Computed values

- monoclinic Ge6Se5Te [C2/m, monoclinic]: r2SCAN meta-GGA min. Te–1NN distance 2.926 Å, longest Te bond length in the first coordination shell 2.959 Å
- tetragonal RuTa2W2 [I4/mmm, tetragonal]: PET-OMat-S (machine-learned potential) second-order elastic constant C44 101.4 GPa, Voigt-Reuss-Hill Poisson ratio ν_VRH 0.322, polycrystalline longitudinal sound velocity 4.841 km/s, transverse sound velocity vt of the polycrystalline aggregate 2.483 km/s, Debye temperature from elastic wave velocities 325.3 K
- orthorhombic CLu4O3 [Cmmm, orthorhombic], (001) biaxial strain, ε = -1.5%: r2SCAN meta-GGA density of electronic states g(E) within roughly 0.2 eV on either side of the Fermi level 0.243 states/eV per atom, ⟨σ∥⟩ (tension positive) -5.530 GPa
- monoclinic Br4NbOTl [C2, monoclinic]: HSE06 hybrid DFT calculated band gap 1.8 eV
- tetragonal HgPbSe2 [P4/mmm, tetragonal]: GGA-PBEsol E_f -0.3 eV atom⁻¹
- orthorhombic zinc metasilicate (ZnSiO3) [Cmcm, orthorhombic]: vdW-DF hole eff. mass (directional harmonic avg.) 1.253 m_0
- monoclinic Nb2PdSe6 [C2/m, monoclinic]: r²SCAN+D3(BJ) density of electronic states g(E) within roughly 0.2 eV on either side of the Fermi level 0.152 states/eV per atom
- orthorhombic Ag3Co2Ni3 [Amm2, orthorhombic]: GGA-PBEsol mean atomic volume 13 Å^3/atom